DFT results

formula & symmetry & theory & calculated band-gap energy [eV] \\
\hline
Rb2SnH4 & P21/m & hybrid DFT (HSE06) & 2.79 \\